Calculated properties

Formula & Space group & System & Theory & Remark & Result \\
\hline
amorphous InZnO_x (In/Zn = 1/2) & - & O atom (bonded to 2 In and 1 Zn; 3.09 Å from the defect) at interstitial H (charge +1; as a hydroxyl; nearest metals Zn at 2.5 Å, Zn at 2.5 Å, Zn at 2.7 Å, Zn at 2.7 Å and In at 2.8 Å) & DFT (r2SCAN) & not checked against measurements; a learned potential made the glass; without the cell's charged background, about 0.2 eV higher per unit of positive charge; with the core hole its sign may differ & initial-state O 1s binding-energy shift (relative to its element's mean in the defect-free film) -0.26 eV; initial-state O 1s binding-energy shift (relative to the same atom without the defect) -0.09 eV \\
Ge_3≡Ge• with added OH near the interface of GeO$_{2}$ on Ge(001) & - & depth in Ge = 0.8 Å, relative to interface 1 & HISS & one site in one model; shallow levels aren't counted; a lower structure may be missing & stable charge across the gap of Ge 0.00 e \\
reaction MoHCp(CO)3* → MoHCp(CO)2* + CO* on Mo(110) precovered with 11.4 O per nm² & - & surface cell area 1.75 nm² & rev-vdW-DF2 & this method missed its lab check on clean surfaces' barriers; a bond is so stretched that an adsorbate may be little more than its pieces; it may split as it lands; the layer has a lower arrangement that the search missed & activation barrier from the adsorbed reactant 0.47 eV \\
threefold-coordinated Si atom with one dangling bond and three O neighbours, near the interface between SiO$_{2}$ and Si(110) & - & 4.3 Å into the amorphous SiO2 from interface 2, total charge 0, reaction: Si-H + H2O → Si-OH + H2 & HSE06 + transition-state theory with a kT/h prefactor & one path at one site in one model; may include a change elsewhere in the stack; the reactants have a lower arrangement; not checked against measurements & log10 of the zero-point-corrected forward rate per second (at 125 °C) 3.7; log10 of the zero-point-corrected forward rate per second (at 400 °C) 7.7 \\
amorphous InZnO_x (In/Zn = 5/1) & - & O atom (neighbours In at 2.09 Å (which has 6 O), In at 2.11 Å (6 O), In at 2.19 Å (5 O); 3.45 Å from the defect) at an O vacancy (charge 0; the missing O was bonded to 4 In; nearest metals In at 2.1 Å, In at 2.2 Å, In at 2.6 Å, In at 2.7 Å and Zn at 3.3 Å), broadening of 1 eV, energy axis shifted so the ZnO peak matches experiment & r²SCAN with half a core hole & not checked against measurements; a learned potential made the glass; the structure isn't a minimum in HSE06 & peak cross-section of the O K-edge absorption (1st of 3 peaks) 0.92 Mb; peak cross-section of the O K-edge absorption (2nd of 3 peaks) 0.69 Mb; peak cross-section of the O K-edge absorption (3rd of 3 peaks) 0.90 Mb \\
β-Si$_{3}$N$_{4}$(0001) with 6.0 × 10¹⁴ OH/cm² and 6.0 × 10¹⁴ NH/cm² & - & etch step (*N)2(*NH)Si(OH) + H2O(g) + H2O(g) → (*N)2Si(OH)2···*NH2 + H2O(g) (H2O adding across the Si-N back bond (to *NH), with a second H2O as the proton's relay), 1.50 nm² surface cell & HSE06-D3(BJ)//r²SCAN+rVV10 & r2SCAN+rVV10 missed its lab check on barriers; a higher saddle may lie on the way; the surface is metastable, as it has a lower form & activation barrier (from the adsorbed state) 2.98 eV; transition-state energy (relative to the separated reactants) 1.77 eV; reverse barrier (from the adsorbed products) 1.22 eV \\
gas-phase formation of Co(OOH)Cl and HCl from CoCl$_{2}$ and H$_{2}$O$_{2}$ by protonolysis & - & - & ωB97X-D3(BJ) & - & Co-O distance (new bond in the first product) 1.81 Å; Co-O Mayer bond order (new bond in the first product) 1.10; Hirshfeld charge on the Co in the first product 0.46 e; H-Cl distance (new bond in the second product) 1.28 Å; H-Cl Mayer bond order (new bond in the second product) 0.99 \\
beta-gallium oxide & - & pair made of a Hf dopant on a Ga site and a Ga monovacancy (HfGa–VGa), at Ga sites with 4 O neighbors (average 1.84 Å) and 4 O neighbors (average 1.84 Å), spin moment 2 μB in the 0 charge state and 1 μB in the -1 charge state & DD-r²SCAN & it has rearranged away from the named sites; one charge is never the lowest (negative U); such barriers missed their lab check, and real ones can be far lower & Marcus capture barrier (electron capture at charge 0) 0.36 eV \\
ordered Hf$_{0.5}$Zr$_{0.5}$O$_{2}$ & Pc, #7 & pair made of a Mg dopant on a Hf site and an O monovacancy (MgHf–VO), at an O site coordinated by 2 Hf and 1 Zr (mean distance 2.11 Å), magnetic moment 0 μB in charge state 0 and 1 μB in charge state -1 & HISS + one-dimensional multiphonon theory with HSE06 coupling & from an extrapolated curve; near or past the s-wave limit, so it only shows fast capture; such values missed their lab check badly, and real capture can be far faster & direct multiphonon capture cross-section at 300 K (electron capture at charge 0) 2.4e-14 cm² \\
Ru self-diffusion along the coincidence interface of Ru(0001) with N-terminated TiN(111) & - & 16:13 surface unit cells, twist angle 13.9°, in-plane strain in TiN of 0.3% and 0.3% & RPBE & the same calculation in r2SCAN missed its lab check; an idealized interface & activation energy including any defect formation (along [2-1-10]) 2.66 eV; activation energy including any defect formation (along [01-10]) 2.66 eV; activation energy in the easiest direction minus the bulk's -2.25 eV \\
cubic indium oxide & - & Co dopant on an In site (CoIn), at the In site with 6 O neighbors (average distance 2.18 Å), spin moment 1 μB in the +1 charge state and 2 μB in the 0 charge state, with the 0 charge state in a metastable structure & DFT (r2SCAN) & a lower electronic state was found; the host also self-traps holes; from an extrapolated curve; such barriers missed their lab check, and real ones can be far lower & classical capture barrier from the configuration-coordinate curves (hole capture at charge 0) 0.03 eV \\
P at the coincidence interface of Ru(0001) with N-terminated WC-type TaN(0001) & - & substituting on the most open Ru site, one solute atom per 1.01 nm², matched at 16:13 surface cells, rotated by 13.9°, TaN strained by 2.2% and 2.2% & DFT (r2SCAN) & not checked against measurements; an idealized interface, with no sites tried inside the TaN & segregation energy from a substitutional site in bulk Ru (negative if bound) -0.26 eV \\
H-terminated Si(100)-(2×1) (one H per dimer atom) & - & band of the N-C stretch of CH2 bonded to C and N (mixed with the rock of CH3 bonded to C; the higher in wavenumber of 2 such; one mode per cell) at the reacting site after the step Si-H* + Hf(NEt2)4 → Si-Hf(NEt2)3* + HNEt2, cell area 1.2 nm² & r²SCAN+rVV10 & the product may have lower forms & harmonic wavenumber 1216 cm-1 \\
W(110) (clean) & - & band of the Mo-F stretch of F bonded to Mo and W (mixed with the W-F stretch of F bonded to Mo and W; 2 modes per cell) at the reacting site after the step MoF6 → MoF5* + F*, cell area 1.1 nm² & DFT (PBEsol) & not checked against measurements; the product may have lower forms & infrared intensity (per cell, field normal to the surface) 5.1 km/mol \\
surface reaction CH$_{3}$C(C)CH$_{2}$_ads → CH$_{3}$C(C)CH_ads + H_ads on RuAl(110), Al/Ru termination & - & - & harmonic transition-state theory on rev-vdW-DF2 & this method missed its lab check on barriers & log10 of the forward rate constant in s⁻¹ (200 °C) 7.7; log10 of the forward rate constant in s⁻¹ (300 °C) 8.6; log10 of the forward rate constant in s⁻¹ (400 °C) 9.2; log10 of the backward rate constant in s⁻¹ (300 °C, per site at unit coverages) 7.4 \\
monoclinic ZrO2 & P21/c & Rh on Zr's site, charge +2, spin 3/2, about C1 symmetry, nucleus: O with 3 Zr at 2.18 to 2.25 Å and 1 O at 2.49 Å, 2.87 Å from the atom with the most spin & hybrid DFT (HSE06) & a lower, rearranged state exists & principal ¹⁷O hyperfine value (smallest in size) 23.9 MHz; principal ¹⁷O hyperfine value (middle in size) 25.0 MHz; principal ¹⁷O hyperfine value (largest in size) -97.4 MHz; core-polarization part of the isotropic ¹⁷O hyperfine coupling 35.0 MHz \\